crystal  space group  system  method  E$_{vac}$ − E$_{F}$ [eV]
(110)-oriented Hf$_{5}$Fe$_{4}$Zn surface  P4/mmm, No. 123  thickness t = 8.8 Å  vdW-DF3-opt1  4.4
(10$\bar{1}$1)-oriented Ta$_{6}$Al$_{7}$ surface  R$\bar{3}$m, No. 166  thickness t = 4.4 Å  DFT (PBEsol)  4.2
(110)-oriented HgSnBi$_{2}$ surface  Fm$\bar{3}$m, No. 225  thickness t = 13.5 Å  hybrid DFT (HSE06)  4.1
(11$\bar{2}$0)-oriented V$_{2}$RhC surface  R3m, No. 160  thickness t = 4.3 Å  BEEF-vdW  4.4
Hf5C4N  C2/m  (100) surface, 4.7 Å film  DFT (r2SCAN)  4.3
(100)-oriented Mn$_{5}$Co surface  Cmmm, No. 65  thickness t = 3.5 Å  hybrid DFT (HSE06)  3.4
(001)-oriented Ni$_{4}$Al surface  Imma, No. 74  thickness t = 5.9 Å  optPBE-vdW  4.6
HfTaC2  P4/nmm  (001) surface, 9.0 Å film  r2SCAN+SOC  3.3